Computed values

Ge2HfO8Zr in I-4m2
functional: r2SCAN
highest electromechanical coupling k² in the thickness-shear mode: 0.0 %
maximum effective transverse piezoelectric coefficient e_31,f: 0.05 C/m²
maximum energy harvesting figure of merit: 0.02 GPa

As4GeSiZn2 in I-4
functional: r2SCAN
highest electromechanical coupling k² in the thickness-shear mode: 0.2 %
maximum effective transverse piezoelectric coefficient e_31,f: 0.16 C/m²
maximum energy harvesting figure of merit: 0.2 GPa

Ag2F2SeSr2Te in P4mm
functional: r2SCAN
highest electromechanical coupling k² in the thickness-shear mode: 0.0 %
maximum effective transverse piezoelectric coefficient e_31,f: 0.05 C/m²
maximum energy harvesting figure of merit: 0.02 GPa

PdRuSb2Zr2 in I-42d
functional: r2SCAN
highest electromechanical coupling k² in the thickness-shear mode: 1.2 %
maximum effective transverse piezoelectric coefficient e_31,f: 0.51 C/m²
maximum energy harvesting figure of merit: 1.2 GPa

LaBiO3 in R3c
functional: r2SCAN
highest electromechanical coupling k² in the thickness-shear mode: 53.8 %
maximum effective transverse piezoelectric coefficient e_31,f: 3.03 C/m²
maximum energy harvesting figure of merit: 30.7 GPa

ZnAlSbTe in R3m
functional: r2SCAN+rVV10 and r2SCAN
highest electromechanical coupling k² in the thickness-shear mode: 0.2 %
maximum effective transverse piezoelectric coefficient e_31,f: 0.11 C/m²
maximum energy harvesting figure of merit: 0.1 GPa

BaGeIrO6 in P312
functional: r2SCAN and HSE06
highest electromechanical coupling k² in the thickness-shear mode: 1.3 %
maximum effective transverse piezoelectric coefficient e_31,f: 0.48 C/m²
maximum energy harvesting figure of merit: 1.6 GPa

AgFe(SeO3)2 in Pna21
functional: r2SCAN+U and HSE06
highest electromechanical coupling k² in the thickness-shear mode: 0.6 %
maximum effective transverse piezoelectric coefficient e_31,f: 0.14 C/m²
maximum energy harvesting figure of merit: 0.19 GPa

SSe2TeZn4 in I-42m
functional: r2SCAN
highest electromechanical coupling k² in the thickness-shear mode: 0.0 %
maximum effective transverse piezoelectric coefficient e_31,f: 0.02 C/m²
maximum energy harvesting figure of merit: 0 GPa

Au2GeS3 in Cmc2_1
functional: r2SCAN+rVV10 and r2SCAN
highest electromechanical coupling k² in the thickness-shear mode: 0.3 %
maximum effective transverse piezoelectric coefficient e_31,f: 0.11 C/m²
maximum energy harvesting figure of merit: 0.16 GPa

IrF4 in Fdd2
functional: r2SCAN and HSE06
highest electromechanical coupling k² in the thickness-shear mode: 3.3 %
maximum effective transverse piezoelectric coefficient e_31,f: 0.12 C/m²
maximum energy harvesting figure of merit: 0.4 GPa

AlAuHf in F-43m
functional: r2SCAN
highest electromechanical coupling k² in the thickness-shear mode: 3.0 %
maximum effective transverse piezoelectric coefficient e_31,f: 0.68 C/m²
maximum energy harvesting figure of merit: 2.5 GPa

O7P2V in P2_1
functional: r2SCAN+U and HSE06
highest electromechanical coupling k² in the thickness-shear mode: 2.3 %
maximum effective transverse piezoelectric coefficient e_31,f: 0.49 C/m²
maximum energy harvesting figure of merit: 2.4 GPa

Gd5O12Y3 in I2_12_12_1
functional: r2SCAN and HSE06
highest electromechanical coupling k² in the thickness-shear mode: 0.0 %
maximum effective transverse piezoelectric coefficient e_31,f: 0.00 C/m²
maximum energy harvesting figure of merit: 0 GPa

GeO4Sr2 in Pna2_1
functional: r2SCAN
highest electromechanical coupling k² in the thickness-shear mode: 1.0 %
maximum effective transverse piezoelectric coefficient e_31,f: 0.21 C/m²
maximum energy harvesting figure of merit: 0.4 GPa

CrS4Se2W2 in R3m
functional: PBEsol+U
highest electromechanical coupling k² in the thickness-shear mode: 1.5 %
maximum effective transverse piezoelectric coefficient e_31,f: 0.52 C/m²
maximum energy harvesting figure of merit: 0.73 GPa

Fe-langasite Fe3NbO14Si2Sr3
functional: r2SCAN+U and HSE06
highest electromechanical coupling k² in the thickness-shear mode: 5.4 %
maximum effective transverse piezoelectric coefficient e_31,f: 0.67 C/m²
maximum energy harvesting figure of merit: 3.9 GPa

FInO2Sn in P4mm
functional: r2SCAN+rVV10 and r2SCAN
highest electromechanical coupling k² in the thickness-shear mode: 14.2 %
maximum effective transverse piezoelectric coefficient e_31,f: 1.15 C/m²
maximum energy harvesting figure of merit: 16.6 GPa

LaMoN3 in R3c
functional: r2SCAN
highest electromechanical coupling k² in the thickness-shear mode: 54.0 %
maximum effective transverse piezoelectric coefficient e_31,f: 8.86 C/m²
maximum energy harvesting figure of merit: 64.0 GPa

FeMgO10Ti4 in Amm2
functional: r2SCAN+U and HSE06
highest electromechanical coupling k² in the thickness-shear mode: 0.3 %
maximum effective transverse piezoelectric coefficient e_31,f: 0.23 C/m²
maximum energy harvesting figure of merit: 0.25 GPa

BiAs2S4 in P1
functional: r2SCAN+rVV10 and r2SCAN
highest electromechanical coupling k² in the thickness-shear mode: 28.3 %
maximum effective transverse piezoelectric coefficient e_31,f: 1.07 C/m²
maximum energy harvesting figure of merit: 5.5 GPa

BeCdO2 in I-42d
functional: r2SCAN
highest electromechanical coupling k² in the thickness-shear mode: 10.7 %
maximum effective transverse piezoelectric coefficient e_31,f: 1.39 C/m²
maximum energy harvesting figure of merit: 14.8 GPa

Ag4HfTe4 in I-42m
functional: r2SCAN+rVV10 and r2SCAN
highest electromechanical coupling k² in the thickness-shear mode: 2.8 %
maximum effective transverse piezoelectric coefficient e_31,f: 0.21 C/m²
maximum energy harvesting figure of merit: 0.55 GPa

Cr2O6SnSr in R3
functional: r2SCAN+U and HSE06
highest electromechanical coupling k² in the thickness-shear mode: 5.0 %
maximum effective transverse piezoelectric coefficient e_31,f: 0.85 C/m²
maximum energy harvesting figure of merit: 7.2 GPa